## ordered Ge1.5Si1.5N4 in R-3m
GGA-PBEsol results
calculated max. energy gap near E_F: 2.577 eV
calculated HOMO-LUMO gap: 2.577 eV